Within r2SCAN ΔSCF on HSE06 geometries, an added F atom (bonded to 1 Al at 1.84 Å and 2 Zn at 2.07 to 2.21 Å; 0.3 Å into the amorphous Al2O3 from the interface) at an O vacancy with added F (charge +1; 0.3 Å into the amorphous Al2O3 from the interface) in a stack of amorphous Al2O3 on amorphous InGaZn4O7 (remark: atoms' shifts narrowly missed their lab check; one small model of the interface) is found to have a core-level F 1s binding energy (on a scale that puts the mean O 1s line of the amorphous Al2O3 at 531 eV, calibrated to one measured line of each element) of 686.25 eV. Within RPBE ΔSCF on r2SCAN+rVV10 geometries, an F atom (bonded to Mo, and to Si of the surface; one of 3 alike) of intact adsorbed MoF6 on CoSi₂(111) (bare, Si-Co-Si termination) (adsorption density 0.91 nm⁻²) (remark: its lab check passed, but had no case like this; partly dissociated, with a bond stretched by over 18%; at best metastable, as a reacted form is lower) is found to have a F 1s core-level binding energy relative to EF (calibrated against one experimental peak) of 685.62 eV. An F atom (bonded to Si of the surface) of reacted BF3 (split into BF2 (on N and Si) and F (on Si)) on adsorbate-free β-Si₃N₄(0001) (adsorption density 0.67 nm⁻²) was studied in r2SCAN ΔSCF on r2SCAN+rVV10 geometries (remark: its lab check passed, but had no case like this; the surface is metastable, as it has a lower form; other products may be lower), where its EB(F 1s) (adsorbate-free surface E_vac = 0, calibrated to one experimental line) equals 691.93 eV. An F atom (in F2HN, which has no bond to the surface; bonded to N; one of 2 alike) of reacted NF3 (split into F2HN (with H from the slab, with no bond to the surface) and F (on Ti)) on TiN(111) with a full NH adlayer extending the nitrogen sublattice (adsorption density 1.08 nm⁻²) was studied in r2SCAN ΔSCF on r2SCAN+rVV10 geometries (remark: its lab check passed, but had no case like this; an idealized termination; other products may be lower; a charge-transfer final state, so the main line may lie higher), where its F 1s core-level binding energy relative to EF (calibrated against one experimental peak) equals 686.53 eV. An F atom (bonded to 3 Co of the surface; one of 2 alike) of reacted SF4 (split into F2S (on Co) and 2 × F (on Co)) on bare Co(0001) (coverage 1.19 per nm²) was studied in r2SCAN ΔSCF on r2SCAN+rVV10 geometries (remark: its lab check passed, but had no case like this; other products may be lower), where its F 1s core-level binding energy relative to EF (calibrated against one experimental peak) equals 683.76 eV. Within PBEsol ΔSCF on r2SCAN+rVV10 geometries, an F atom (bonded to Pt of the surface) of the adsorbed product of the step MoF6 → MoF5* + F* on adsorbate-free Pt(111) (adsorption density 0.94 nm⁻²) (remark: its lab check passed, but had no case like this; the program warned about the relaxation's electronic state; the product may have lower forms) is found to have a F 1s core-level binding energy relative to EF (calibrated against one experimental peak) of 681.47 eV. Within r2SCAN ΔSCF on HSE06 geometries, an added F atom (bonded to 1 Si at 1.61 Å; 0.4 Å into the amorphous InGaZnO4 from the interface) at an O vacancy with added H and F (charge +2; 0.3 Å into the amorphous InGaZnO4 from the interface) in a stack of SiO₂ on InGaZnO₄ (both amorphous) (remark: atoms' shifts narrowly missed their lab check; one small model of the interface; includes a wider rearrangement of the stack) is found to have a F 1s core-electron binding energy (CEBE) relative to Ev of amorphous InGaZnO₄, after one-point calibration to experiment of 685.26 eV. Within HSE06 ΔSCF on r2SCAN+rVV10 geometries, an F atom (in F6Mo; bonded to Mo; one of 3 alike) of reacted MoF6 (turned into F6MoO (with O from the slab, on Zn)) on hydroxylated wurtzite ZnO(101̄0) slab with surface densities of 3.0 terminal OH, 3.0 bridging OH and 3.0 H₂O per nm² (adsorption density 0.75 nm⁻²) (remark: its lab check passed, but had no case like this; other products may be lower) is found to have an EB(F 1s) (adsorbate-free surface E_vac = 0, calibrated to one experimental line) of 689.28 eV. Within PBEsol ΔSCF on r2SCAN+rVV10 geometries, an F atom (bonded to W; one of 6 alike) of intact adsorbed WF6 on clean (110) surface of GaAs (adsorption density 0.74 nm⁻²) (remark: its lab check passed, but had no case like this; less sure, as electrons probably drifted into a level that the hole pulls down) is found to have an EB(F 1s) (adsorbate-free surface E_vac = 0, calibrated to one experimental line) of 690.04 eV. An F atom (bonded to Si of the surface) of reacted ClF3 (split into ClF (with no bond to the surface), CH3F (with CH3 from the slab, with no bond to the surface) and F (on Si)) on CH₃–Si(111) with 100% coverage of the atop sites (adsorption density 0.87 nm⁻²) was studied in PBEsol ΔSCF on r2SCAN+rVV10 geometries (remark: other products may be lower), where its EB(F 1s) (adsorbate-free surface E_vac = 0, calibrated to one experimental line) equals 689.49 eV. Within PBEsol ΔSCF on r2SCAN+rVV10 geometries, a surface F atom (bonded to Hf; 0.5 Å below the adsorbate-free surface's top heavy atom) beside intact adsorbed NH3 on fluorinated monoclinic HfO₂(1̄11) with a surface F density of 18.3 × 10¹⁴ cm⁻² (adsorption density 0.76 nm⁻²) (remark: its lab check passed, but had no case like this; the surface is metastable, as it has a lower form; a bond of the surface opens) is found to have an EB(F 1s) (adsorbate-free surface E_vac = 0, calibrated to one experimental line) of 691.11 eV. Within r2SCAN ΔSCF on r2SCAN+rVV10 geometries, an F atom (bonded to C; accepting an H bond from O; one of 2 alike) of intact adsorbed CF2 on hydroxylated MgO(111) surface with 13.1 bridging OH groups per nm² (adsorption density 1.09 nm⁻²) (remark: its lab check passed, but had no case like this; at best metastable, as a reacted form is lower) is found to have an EB(F 1s) (adsorbate-free surface E_vac = 0, calibrated to one experimental line) of 688.91 eV. An F atom (bonded to C; one of 2 alike) of intact adsorbed CF2 on adsorbate-free Al(111) (adsorption density 0.91 nm⁻²) was studied in r2SCAN ΔSCF on r2SCAN+rVV10 geometries (remark: its lab check passed, but had no case like this; at best metastable, as a reacted form is lower), where its F 1s core-level binding energy relative to EF (calibrated against one experimental peak) equals 685.60 eV. Within r2SCAN ΔSCF on r2SCAN+rVV10 geometries, an F atom (in HF, which has no bond to the surface; bonded to H; donating an H bond to F) of reacted F2 (split into F (on Si) and HF (with H from the slab, with no bond to the surface)) on 4H-SiC(0001), with one H on each top Si atom (coverage 1.02 per nm²) (remark: other products may be lower) is found to have an EB(F 1s) (adsorbate-free surface E_vac = 0, calibrated to one experimental line) of 691.52 eV. Within r2SCAN ΔSCF on HSE06 geometries, an added F atom (bonded to 1 Si at 1.57 Å; 4.2 Å into the amorphous SiO2 from the interface) at a Si dangling bond (backed by three O) with added F (charge 0; 4.0 Å into the amorphous SiO2 from the interface) in a stack of (001)Si/SiO₂ structure (model no. 4) (remark: atoms' shifts narrowly missed their lab check; one small model of the interface) is found to have a F 1s peak position in binding energy (zero at the Si VBM, one-point experimental calibration) of 686.54 eV. Within PBEsol ΔSCF on r2SCAN+rVV10 geometries, an F atom (bonded to Xe) of intact adsorbed XeF2 on clean anatase-TiO₂(101) slab (adsorption density 0.86 nm⁻²) (remark: its lab check passed, but had no case like this; at best metastable, as a reacted form is lower; less sure, as electrons probably drifted into a level that the hole pulls down) is found to have an EB(F 1s) (adsorbate-free surface E_vac = 0, calibrated to one experimental line) of 690.85 eV.